* Sn2BiSb3Te8 [Cm], Sn_Te^0 (site 7 of 8), 42-atom supercell, referenced to the pure elements: r2SCAN+rVV10 E_f 1.36 eV
* In2GaPSb2 [I-4m2], Ga_Sb^0, 30-atom supercell, referenced to the pure elements: r2SCAN E_f 1.30 eV
* UBC [Cmcm], H_i^0, 24-atom supercell, referenced to the pure elements: PBEsol+SOC (remark: doubtful: it includes the strain energy of another functional's geometry) E_f 0.04 eV
* K2HSBr [P21/m], Ne_i^0, 40-atom supercell, referenced to the pure elements: rVV10 (remark: doubtful: it includes the strain energy of another functional's geometry) E_f 0.33 eV
* Ta3Mo2Cr3N4 [P4mm], neutral Ta vacancy (site 3 of 3), 48-atom cell, from the pure elements: PET-OMat-S (machine-learned potential) E_f 2.60 eV
* RuCoAl [F-43m], neutral Ru vacancy, 24-atom cell, from the pure elements: r2SCAN (remark: doubtful: it includes the strain energy of another functional's geometry) E_f 1.32 eV
* LaRuNAs [P4/nmm], Va_La^0, 32-atom supercell, referenced to the pure elements: PET-OMAD-S (machine-learned potential) E_f 4.30 eV
* Ni4AlGe [Pmc21], Va_Ni^0 (next to 3 Al, 2 Ge and 8 Ni), 24-atom supercell, referenced to the pure elements: SevenNet-0 (machine-learned potential) E_f 0.77 eV
* MgRh4Zn2Ge [P4/mmm], Va_Ge^0, 32-atom supercell, referenced to the pure elements: r2SCAN E_f 3.90 eV
* TiMo3 [Cmmm], Va_Ti^0, 36-atom supercell, Mo-rich conditions: PBEsol E_f 2.85 eV
* In2GaAl2N5 [I-4m2], Va_N^0 (next to 2 Al and 2 In), 50-atom supercell, referenced to the pure elements: PBEsol E_f 2.92 eV
* HgZn2Se2Te [P3m1], Va_Te^0, 24-atom supercell, referenced to the pure elements: PBEsol E_f 1.68 eV